crystal  system  method  remark  bond strength (BDE, 0 K) [eV]
unimolecular decomposition of WCl<sub>6</sub>(g) to WCl<sub>5</sub>(g) and Cl(g)  -  PBE0-D3(BJ)//ωB97X-D3(BJ)  not checked against measurements  2.18
gas-phase dissociation CH2=CMeCOOMe → CH3C(CH2)CO2 + CH3  parent molecule: methyl methacrylate  CCSD(T)//ωB97X-D3(BJ)  not checked against measurements  3.73